[r²SCAN] Ta8Nb4Si4C15P in P3m1: mean density of states in a window of roughly ±0.4 eV centred on E_F = 0.362 states/eV per atom
[GGA-PBEsol] triclinic AlGaMgSe₂TeS in #1: cell volume per atom = 25.8 Å3/atom
[MACE-MPA-0 (machine-learned potential)] tetragonal AuNbZr₂ in #123, neutral gold on the niobium site, 32-atom cell, from the pure elements: formation energy E_f = -0.60 eV
[r²SCAN] (100)-oriented orthorhombic Ga₅NAs₄ surface in #44, 3.8 Å film: E_surf = 0.48 J/m^2
[HSE06] rhombohedral AlB₃P₄ in #160, sulfur incorporated on the phosphorus sublattice (site 3 of 4), 1 in 16: substitution energy E_sub = -0.32 eV
[HSE06] (100)-oriented orthorhombic YBaNO surface in #29, 7.1 Å film: E_vac − E_CBM = 1.25 eV
[vdW-DF] Ti5V3Al2N6 in P3m1, Hf substituting for Ti (site 3 of 5), 5% Hf: mean density of states in a window of roughly ±0.4 eV centred on E_F = 0.534 states/eV per atom
[SOGGA11] orthorhombic NiW₂B₂ in #71, sulfur incorporated on the boron sublattice, 1 in 14: mean density of states in a window of roughly ±0.4 eV centred on E_F = 0.342 states/eV per atom
[HSEsol] TiAgZn6 in P4/mmm, Sc substituting for Ti, 1 in 4: mean density of states in a window of roughly ±0.4 eV centred on E_F = 0.278 states/eV per atom
[r²SCAN] monoclinic Fe₃Tl₂S₄ in #12, neutral missing iron atom (site 1 of 2), 36-atom cell: mean outward relaxation of the nearest neighbours around the defect = 0.081 Å, largest atomic shift in the host crystal = 0.318 Å
[r2SCAN+SOC] (10-10)-oriented hexagonal AlCu₃La₂ surface in #194, 14.4 Å film: work function Φ = 2.27 eV
[r2SCAN+D3(BJ)] triclinic GaIn₃Se₄ in #1, neutral missing gallium atom (site 1 of 2), 32-atom cell, from the pure elements: formation energy E_f = 2.70 eV
[MS-PBEl] (001)-oriented orthorhombic AuSr₂ surface in #58, 11.2 Å film: mean density of states in a window of roughly ±0.2 eV centred on E_F = 0.611 states/eV per atom
[HSE06] Ga2Al2B2As5P in C2: mean separation ⟨d⟩ between phosphorus and its 4 closest neighbors = 2.219 Å, mean separation ⟨d⟩ between arsenic and its 4 closest neighbors = 2.342 Å
[HSE06] tetragonal PdLiH in #123 (remark: doubtful: it includes the strain energy of another functional's geometry): E_f = -0.50 eV per atom
[r2SCAN+D3(BJ)-ATM] tetragonal Rh₂MgSrGe₂ in #99, neutral missing rhodium atom, 24-atom cell: mean density of states in a window of roughly ±0.4 eV centred on E_F = 0.408 states/eV per atom